Calculated properties

YHfPt6 (P4/mmm), neutral Y vacancy, 32-atom cell, from the pure elements by AM05 (remark: doubtful: it includes the strain energy of another functional's geometry) -> E_f 6.22 eV
La8Ir3Te4Se (R-3m), neutral La interstitial, 32-atom cell, from the pure elements by HSE (remark: doubtful: it includes the strain energy of another functional's geometry) -> E_f 2.58 eV
magnesium indium tin oxide MgIn₂SnO₆ (R3, no. 146), neutral V_Sn defect, 40-atom simulation cell, with respect to the elemental phases by GGA-PBEsol -> E_f 11.28 eV
Nb6C3N (R3), neutral Nb vacancy (site 1 of 2), 40-atom cell, from the pure elements by MS-PBEl (remark: doubtful: it includes the strain energy of another functional's geometry) -> E_f 4.31 eV
cobalt selenide Co₅Se₈ (I-4m2, no. 119), neutral Seᵢ defect, Co-rich limit, 26-atom supercell by r²SCAN -> E_f 2.81 eV
Sn3Si5CGe7 (Cm), neutral Si vacancy (site 3 of 5), 48-atom cell, from the pure elements by rSCAN (remark: doubtful: it includes the strain energy of another functional's geometry) -> E_f 2.84 eV
As2 Ga3 In1 P2 (Pmm2, no. 25), neutral V_P defect (next to 2 Ga and 2 In), 32-atom simulation cell, with respect to the elemental phases by r²SCAN -> E_f 3.14 eV
In5Ga2As2Sb5 (R3m), neutral In vacancy (site 4 of 5), 42-atom cell, from the pure elements by optB86b-vdW (remark: doubtful: it includes the strain energy of another functional's geometry) -> E_f 1.57 eV